According to binary-encounter-Bethe (BEB) theory on Hartree-Fock orbitals with an ωB97M-V threshold, gaseous Ti(NMe2)3(O2CH) (name: tris(dimethylamido)(formato)titanium) (remark: not checked against measurements) has a maximum total EI cross section of 30.6 Å² and an electron energy at the peak of the ionisation cross section of 80 eV.

At the rev-vdW-DF2 on r2SCAN+rVV10 geometries level, single Zr atom on freestanding 1H-MoSe₂ monolayer with one Se vacancy in the top Se layer (remark: the same calculation in r2SCAN+rVV10 missed its lab check; the highest hop lies on one face, not in the crossing) shows an energy at the penetration transition state, referenced to the free atom of -2.28 eV and a transition-state energy of through-layer migration, adatom on the pristine layer as reference of 0.29 eV.

According to DFT (r2SCAN), an O atom (bonded to 3 Ga at 1.83 to 1.95 Å) in amorphous In-Ga-Zn oxide (In:Ga:Zn = 2:3:1) (defect-free, quenched sample 8) (remark: such values missed their lab check; a learned potential made the glass) has a ¹⁷O quadrupolar coupling constant C_Q of 5.41 MHz and a quadrupolar asymmetry of 0.43.

At the rev-vdW-DF2 level, the reaction Al(C2H5)(CH3O)* → Al(CH3O)* + C2H5* on Al-terminated D023-ZrAl3(110) (remark: this method missed its lab check) shows a forward barrier Ea,fwd, referenced to the adsorbed reactant of 0.86 eV.

According to ωB97M-V/SMD//B3LYP-D4, the aqueous cleavage of the Si-N bond of Si(NH2)3-NH2 (a cluster model of silicon nitride) by water (6 further explicit waters, in pure water, associative path) (remark: this method missed its lab check) has an electronic energy of the pre-reaction complex with respect to the separated reactants of -50.5 kJ mol⁻¹, an electronic energy of transition state 1 (silicon–oxygen bond formation) referenced to the infinitely separated reactants of 21.0 kJ mol⁻¹, a relative electronic energy of the first intermediate (adduct, separated reactants = 0) of -79.8 kJ mol⁻¹, an electronic energy change on forming the second intermediate (an adduct) from the isolated reactants of -79.2 kJ mol⁻¹, an electronic energy of the silicon–nitrogen bond cleavage transition state (TS2) referenced to the infinitely separated reactants of -63.8 kJ mol⁻¹ and an electronic energy of the post-reactive complex measured from the reactants at infinite separation of -129.4 kJ mol⁻¹.

According to hybrid DFT (HSE06), interstitial O near the interface of amorphous Al2O3 on β-Ga2O3(-201) (4.2 Å into the β-Ga2O3 from interface 1, bonded to 2 O at charge +2, bonded to 3 Ga at charge -2) (remark: one site in one model) has a net spin moment of the cell at charge 0 of 0.00 μ_B, a distance from the O atom to its nearest bonded neighbour, O, charge state 0 of 1.414 angstrom and an IAO partial charge on O (charge state 0) of -0.42 e.

At the DFT (r2SCAN) level, a Zn atom (bonded to 4 O; 3.75 Å from the defect) at an O vacancy (charge 0; the missing O was bonded to 1 In and 2 Ga; nearest metals In at 1.4 Å, Ga at 1.8 Å, Ga at 2.3 Å, In at 3.5 Å and In at 3.5 Å) in amorphous In-Ga-Zn oxide (In:Ga:Zn = 3:1:1) (remark: such values missed their lab check; a learned potential made the glass; it may ionize in a larger cell) shows a ⁶⁷Zn quadrupolar coupling constant C_Q of 20.3 MHz and a quadrupolar asymmetry of 0.52.

According to hybrid DFT (HSE06), a Cd-on-Ta substitution (Cd_Ta) in orthorhombic Ta₃N₅ (8f site, 6-fold N coordination, ⟨d⟩ = 2.09 Å) has a zero-phonon line for hole capture in charge state 0 of 1.16 eV, a reorganisation energy λ for hole capture by a centre of charge 0 of 0.87 eV, a mean phonon energy ħω for hole capture at q = 0 of 96 meV and a classical hole capture barrier (q = 0) of 0.02 eV.

At the LAK on r2SCAN geometries level, an O atom (bonded to 2 Ga and 1 Zn; 3.38 Å from the defect) at interstitial H (charge -1; as a hydroxyl; nearest metals Zn at 2.3 Å, Ga at 2.4 Å, Zn at 2.9 Å, Ga at 2.9 Å and Ga at 3.1 Å) in amorphous Ga-Zn oxide (Ga:Zn = 2:1) (remark: such values missed their lab check; a learned potential made the glass; metals trap two of the electrons; includes a lasting rearrangement of the glass) shows a ¹⁷O quadrupolar coupling constant C_Q of 4.83 MHz.

According to DFT (r2SCAN), an In atom (neighbours O at 2.03, 2.10 and 2.14 Å; H at 1.74 Å; nearest metal Zn at 3.25 Å; 1.74 Å from the defect) at an O vacancy holding one H (charge -1; as H on metal; the missing O was bonded to 3 In; nearest metals In at 1.8 Å, In at 2.1 Å, In at 2.7 Å, In at 3.5 Å and In at 3.6 Å) in amorphous In-Zn oxide (In:Zn = 2:1) (remark: not checked against measurements; a learned potential made the glass; it may ionize in a larger cell; metals trap two of the electrons, and in HSE06 such forms are almost never as stable as charge +1; without the cell's charged background, about 0.2 eV higher per unit of positive charge; with the core hole its sign may differ) has an In 1s BE shift (initial state only) vs. mean In BE of the defect-free film of 0.20 eV and an initial-state chemical shift of the In 1s XPS binding energy from the same atom's defect-free value of 0.05 eV.

At the r2SCAN on HSE06 geometries level, the complex formed by a C-on-O substitution and a Cl-on-O substitution (C_O–Cl_O) in m-ZrO₂ (charge 0, spin 1/2, on the O site with 4 Zr at a mean 2.21 Å and the O site with 3 Zr at a mean 2.09 Å, about C1 symmetry, nucleus: Cl with 3 Zr at 2.43 to 2.58 Å, 1 C at 2.49 Å and 3 O at 2.67 to 2.78 Å, part of the defect, 2.49 Å from the atom with the most spin) (remark: this charge is never the stable one) shows an eQV_zz/h for ³⁵Cl of 12.2 MHz and a site spin magnetisation (Voronoi-cell integration) of 0.094 electrons.

At the rev-vdW-DF2//r2SCAN+rVV10 level, the reaction O-H* + Sn(tBu)(NMe2)3 → O-Sn(tBu)(NMe2)2* + HNMe2 (first ligand exchange) on amorphous InGaZnO4 with 6.9 OH per nm² (1.16 nm² cell) (remark: not checked against measurements; one patch of a glass that a learned potential made) shows a reactant Ead (negative for exothermic adsorption) of -1.70 eV, an energy of the separated products relative to the separated reactants of -1.52 eV, a final-state energy with the by-product desorbed, referenced to the isolated reactants (best site found) of -1.99 eV, an E(adsorbed products before desorption) − E(separated reactants) of -2.08 eV and a ΔE_des (gaseous product) of 0.57 eV.

According to hybrid DFT (HSE06), the complex formed by a P-on-Si substitution and a Ti-on-Hf substitution (P_Si–Ti_Hf) in HfSiO₄ [I4₁/amd] (charge -1, spin 1, about Cs symmetry, nucleus: Ti with 7 O at 2.13 to 2.46 Å, part of the defect and with the most spin) has a site spin magnetisation (Voronoi-cell integration) of 1.743 electrons, a net s-electron spin within the atom's projector augmented-wave sphere of 0.008 electrons, a PAW-sphere p spin population of the atom of 0.008 electrons and an integrated d spin density inside the atomic PAW sphere of 1.666 electrons.

At the PW6B95-D3(BJ)//ωB97X-D3(BJ) level, the RhI(PF₃)₂···SiH₂ClI product complex formed by gas-phase ligand exchange between RhCl(PF₃)₂ and SiH₂I₂ (singlet state) (remark: not checked against measurements) shows an enthalpy at 298 K with respect to the infinitely separated reactants of -151.5 kJ mol⁻¹.

At the hybrid DFT (HSE06) level, the complex formed by a Ge-on-Al substitution and the Al vacancy (Ge_Al–V_Al) in w-AlN (charge -1, spin 1/2, about Cs symmetry, nucleus: N with 3 Al at 1.79 to 1.80 Å, 3.4 Å from the atom with the most spin, mean of 2 alike) shows an a_iso(¹⁴N) of 3.74 MHz, a ¹⁴N dipolar HFCC A_dip (A∥ = A_iso + 2A_dip) of 2.00 MHz, a site spin magnetisation (Voronoi-cell integration) of 0.038 electrons, a net s-electron spin within the atom's projector augmented-wave sphere of 0.002 electrons and a PAW-sphere p spin population of the atom of 0.026 electrons.

According to r2SCAN molecular dynamics, the recoil ejection of H from the surface of initially bare β-Si3N4(10-10), then modified (added HF: 0.8 per nm²) (outward normal impulse on the hydrogen atom, bound to 1 surface nitrogen atom and recessed 1.33 Å from the highest atom, recoil energy 4.832 eV, one trajectory in a 1.32 nm² cell at 0 K) has a maximum restoring force on the H atom of 5.13 eV/Å, a vertical distance risen by H at the point of strongest force of 0.53 angstrom, a polar angle of the outgoing velocity as the H comes free of 61 deg, a lateral kinetic energy of the H atom as it clears the surface of 0.39 eV, an E_kin of the slab at the instant the ejected H clears the surface of 0.14 eV and a displacement of the most displaced slab atom as the hydrogen atom clears the surface of 0.15 angstrom.